DFT results

Q: What does rev-vdW-DF2 give for BH$_2$OC(CH$_3$)(CHC(CH$_3$)(O)) on Mo(110)?
A: The ΔZPE_ads is -0.14 eV, the net QTAIM charge on the adsorbate is -1.65 e, the change in work function due to adsorption of one adsorbate per 1.12 nm² is -0.77 eV and the wavenumber of the stiffest harmonic adsorbate mode is 3075 cm⁻¹.

Task: estimate the rev-vdW-DF2 result for AlClI2 adsorbed on Al-terminated γ-TiAl(110).
Answer: ΔZPE_ads 0.01 eV, net QTAIM charge on the adsorbate -1.27 e, change in work function due to adsorption of one adsorbate per 1.37 nm² 0.43 eV and wavenumber of the stiffest harmonic adsorbate mode 291 cm⁻¹

Task: estimate the rev-vdW-DF2 result for Ti(N(CH3)2)4 adsorbed on Si-terminated TiSi(210) (axes b < c < a) (remark: some starts fell apart, so it may be short-lived).
Answer: ΔZPE_ads 0.1 eV, net QTAIM charge on the adsorbate -0.20 e, change in work function due to adsorption of one adsorbate per 1.95 nm² -0.94 eV and wavenumber of the stiffest harmonic adsorbate mode 3031 cm⁻¹

Q: What does rev-vdW-DF2 give for adsorbed TaCl$_4$ on Si-terminated TaSi$_2$(10$\bar{1}$2) (remark: some starts fell apart, so it may be short-lived)?
A: The ΔZPE_ads is 0.02 eV, the net QTAIM charge on the adsorbate is -1.22 e, the change in work function due to adsorption of one adsorbate per 1.53 nm² is 0.17 eV and the wavenumber of the stiffest harmonic adsorbate mode is 253 cm⁻¹.

Q: What does rev-vdW-DF2 give for Ni(dmap)2 adsorbed on Si-terminated NiSi2(111) (dmap: 1-dimethylamino-2-propoxide)?
A: The ΔZPE_ads is 0.05 eV, the net QTAIM charge on the adsorbate is -0.13 e, the change in work function due to adsorption of one adsorbate per 1.54 nm² is -1.39 eV and the wavenumber of the stiffest harmonic adsorbate mode is 3076 cm⁻¹.

Task: estimate the rev-vdW-DF2 result for SiCl$_4$ on the (111) surface of rhodium.
Answer: ΔZPE_ads 0.01 eV, net QTAIM charge on the adsorbate 0.01 e, change in work function due to adsorption of one adsorbate per 1.01 nm² -0.71 eV and wavenumber of the stiffest harmonic adsorbate mode 593 cm⁻¹

Task: estimate the rev-vdW-DF2 result for AlH$_2$Br on the (110) surface of tungsten (remark: some starts fell apart, so it may be short-lived).
Answer: ΔZPE_ads 0.05 eV, net QTAIM charge on the adsorbate -0.23 e, change in work function due to adsorption of one adsorbate per 1.14 nm² 0.35 eV and wavenumber of the stiffest harmonic adsorbate mode 1563 cm⁻¹

Task: estimate the rev-vdW-DF2 result for cyclo[CH(SiI3)CHCHCHCH] adsorbed on Si-terminated PtSi(011) (axes b < a < c).
Answer: ΔZPE_ads 0.04 eV, net QTAIM charge on the adsorbate -1.08 e, change in work function due to adsorption of one adsorbate per 1.58 nm² -0.22 eV and wavenumber of the stiffest harmonic adsorbate mode 3113 cm⁻¹